α-cristobalite SiO2(101) surface with a single-silanol density of 4.9 nm⁻², reaction O-MoCl4* + N2H4 → O-MoCl3(NHNH2)* + HCl (co-reactant's ligand exchange; following O-H* + MoCl5 → O-MoCl4* + HCl; the grafted Mo is bonded to one O of the surface), lateral cell area of 1.63 nm² / RPBE//r2SCAN+rVV10 (remark: not checked against measurements) / adsorption energy before reaction (negative if bound): -0.78 eV / energy change on going from the separated reactants to the separated products: -0.36 eV / reaction energy from separated reactants to separated products, best site found: -0.42 eV / energy of the adsorbed products relative to the separated reactants, before desorption: 0.00 eV / E_des (product): -0.36 eV